InGaZnO4 (amorphous, quench rate = 3 K/ps), In atom (bonded to 5 O at 2.10 to 2.35 Å), no defects, quench #7 | DFT (r2SCAN) (remark: such values missed their lab check, which had only other elements; a learned potential made the glass; the sign means little, as η is near 1) | ¹¹⁵In nuclear quadrupole coupling constant (C_Q): 159 MHz | ηQ: 0.96